Computed values

| formula | space group | functional | result |
|---|---|---|---|
| Ba2SrIn2Sb4 | C2/m | r2SCAN+rVV10 | avg. Bader vol. (Ba) 30.5 Å^3; avg. Bader vol. (Sr) 20.6 Å^3; avg. Bader vol. (In) 26.1 Å^3; avg. Bader vol. (Sb) 45.6 Å^3 |
| Li2Ni(PO4)F | Pnma | r2SCAN+U | avg. Bader vol. (Li) 3.2 Å^3; avg. Bader vol. (Ni) 8.8 Å^3; avg. Bader vol. (P) 2.7 Å^3; avg. Bader vol. (O) 14.4 Å^3; avg. Bader vol. (F) 13.1 Å^3 |
| Ac2(CN2)S2 | C2/m | DFT-r2SCAN | avg. Bader vol. (Ac) 24.3 Å^3; avg. Bader vol. (C) 6.2 Å^3; avg. Bader vol. (N) 17.0 Å^3; avg. Bader vol. (S) 33.6 Å^3 |
| Sr3Zn2Sn4 | No. 12 | DFT-r2SCAN | avg. Bader vol. (Sr) 21.5 Å^3; avg. Bader vol. (Zn) 23.6 Å^3; avg. Bader vol. (Sn) 38.8 Å^3 |